First-principles data

CsCu2Cl2I [P2_1/m], neutral interstitial chlorine (Cl_i), 24-atom cell, from the pure elements by DFT-PBEsol (remark: doubtful) -> formation energy 0.1 eV
W3MoS2Se4Te2 [P3m1], bromine replacing selenium (BrSe) (site 3 of 4), 1 in 12 by r²SCAN+D3(BJ) -> substitution energy 1.4 eV
ordered AgCl0.5Br0.5 [Fmm2] by N12-SX -> calculated smallest direct gap 2.478 eV
TmIn3 [Pm-3m] by DFT-r2SCAN -> net magnetic moment 0.4 μB per atom